{"compound": "the gas-phase dissociation CHClBrI → CHBrI + Cl", "method": "ωB97M-V//ωB97X-D3(BJ)", "remark": "not checked against measurements", "BDE(0 K) [eV]": 3.18}
{"compound": "TiNCl₂* dissociation into TiCl₂* and N* on the N/Ti-terminated TiN(100) surface", "method": "harmonic transition-state theory on RPBE//rev-vdW-DF2", "log10(k1/s⁻¹), forward step, T = 200 °C": -18.5, "log10(k1/s⁻¹), forward step, T = 300 °C": -13.0, "log10(k1/s⁻¹), forward step, T = 400 °C": -9.2, "log₁₀(k_−1/s⁻¹), reverse step, per site with θ = 1 for each reacting adsorbate, T = 300 °C": 11.3}
{"compound": "bare MgO(100)", "system": "etch step CH3Cl(g) → CH3 (on 1 O) + Cl (on 1 Mg) (CH3Cl breaking its C-Cl bond), 1.41 nm² cell", "method": "r2SCAN+rVV10", "outward dipole moment of the cell with the products adsorbed, relative to the unreacted surface [e Å]": -0.77}
{"compound": "a-Al₂O₃ with an OH site density of 7.2 sites/nm²", "system": "reaction [C2H3O2]* + Mo(C6H6)2 → [C2H3O2]Mo(C6H6)* + C6H6 at a full inhibitor layer of acetic acid (bound by AcOH + OH* → C2H3O2* + H2O; 5.4 per nm²), less one molecule per cell,, 1.11 nm² cell, gas at 10 Pa", "method": "transition-state theory on r2SCAN+rVV10", "remark": "not checked against measurements; a lower path may exist; from a constrained structure, not a true saddle; one patch of a glass that a learned potential made; the constraint may raise the top; the reference layer relaxed to a lower form; the slab has a lower form; the true top may be higher; with estimated vibrations", "Arrhenius Ea of the reaction from the adsorbed state at 250 °C [eV]": 2.48, "log₁₀ of the Arrhenius prefactor for the surface reaction starting from the adsorbed state, in s⁻¹, at 250 °C": 11.7, "decadic logarithm of the rate coefficient in s⁻¹ for reaction out of the adsorbed state at 250 °C": -12.2}
{"compound": "gas-phase reaction Ge(dmamp)2 + NH3 → Ge(NH2)(dmamp) + Hdmamp", "system": "dmamp: 1-dimethylamino-2-methyl-2-propoxo", "method": "transition-state theory on ωB97M-V//PBE0-D3(BJ)", "remark": "not checked against measurements; the barrier from the reactants' complex may be much higher", "common logarithm of the pseudo-unimolecular rate constant in s⁻¹ at 200 °C with the co-reactant at 100 Pa": -7.8, "common logarithm of the pseudo-unimolecular rate constant in s⁻¹ at 300 °C with the co-reactant at 100 Pa": -6.1, "common logarithm of the pseudo-unimolecular rate constant in s⁻¹ at 400 °C with the co-reactant at 100 Pa": -4.8}
{"compound": "clean AlAs(110)", "system": "band of the As-H stretch of AsH bonded to three Al (one mode per cell) at the reacting site after the step AsH2C(CH3)3(g) → AsHC(CH3)3* + H* (at two bonded surface atoms (bare Al and bare As)), 1.4 nm² cell", "method": "rev-vdW-DF2", "remark": "not checked against measurements; the product may have lower forms", "surface-normal component of the infrared intensity per cell [km/mol]": 3.7}
{"compound": "bare Mo(110)", "system": "HfCl4 adsorbed on a full inhibitor layer of (dimethylamino)trimethylsilane (bound by SiMe3(NMe2) → SiC5H14N* + ½ H2; 2.0 per nm²), less one molecule per cell,, 1.54 nm² cell", "method": "transition-state theory on optB88-vdW//r2SCAN+rVV10", "remark": "not checked against measurements; with estimated vibrations", "Arrhenius activation energy of molecular desorption at 250 °C [eV]": 3.01, "decadic logarithm of the molecular desorption rate constant in s⁻¹ at 150 °C": -18.8, "decadic logarithm of the molecular desorption rate constant in s⁻¹ at 250 °C": -11.9, "decadic logarithm of the molecular desorption rate constant in s⁻¹ at 350 °C": -7.2}
{"compound": "VSi₂", "space_group": "P6₂22", "system": "0.2 at.% excess Si", "method": "r2SCAN + dilute-defect thermodynamics", "remark": "this method missed its lab check on diffusion in compounds; a lower path may exist; uses lower magnetic states in which it wasn't relaxed", "effective activation energy for V-vacancy-mediated diffusion in the basal plane at 300 °C (formation + migration) [eV]": 4.76, "effective activation energy for diffusion in the basal plane via the Si antisite-vacancy pair at 300 °C (formation + migration) [eV]": 4.66}
{"compound": "defect of charge +2 consisting of holes self-trapped as a peroxide in amorphous InGaZnO₄ obtained by cooling at 270 kelvin per picosecond", "system": "on atoms within a few Å of an O site at the top of the valence band, originally bonded to Zn at 1.94 Å, Zn at 1.99 Å, Zn at 2.00 Å, In at 2.22 Å", "method": "HSE", "remark": "a learned potential made the glass; not checked against measurements, and a related check on crystals missed; one site in one model", "(0/2+) CTL below the CBM [eV]": 1.73, "(0/2+) CTL above the VBM [eV]": 0.88}
{"compound": "gas-phase dissociative ionization e⁻ + BMe2(StBu) → BMe(StBu) + CH3⁺ + 2 e⁻", "method": "PBE0-D3(BJ)//ωB97X-D3(BJ)", "remark": "not checked against measurements", "reaction threshold energy from thermochemistry at 0 K [eV]": 14.04}
{"compound": "interfacial P at coincident Mo(110)/3C-SiC(111) (Si-terminated)", "system": "one solute atom per 0.84 nm², matched at 6:5 surface cells, rotated by 19.5°, SiC strained by 2.3% and 0.2%", "method": "r²SCAN", "remark": "this method missed its lab check; an idealized interface, with no sites tried inside the SiC", "change in Griffith work of interfacial separation per solute atom (Rice-Wang, negative if embrittling), solute on the molybdenum fracture surface [eV]": -1.35, "solute-induced change in work of separation, with the solute on the Mo side after fracture [J/m²]": -0.26}
{"compound": "amorphous InGaZnO_x (In/Ga/Zn molar ratio 5/1/6)", "system": "In atom (bonded to 6 O at 2.12 to 2.36 Å), defect-free, quenched sample 4", "method": "r2SCAN with semicore states", "remark": "such values missed their lab check, which had only other elements; a learned potential made the glass; the sign means little, as η is near 1", "C_Q (e²qQ/h) of ¹¹⁵In [MHz]": -189}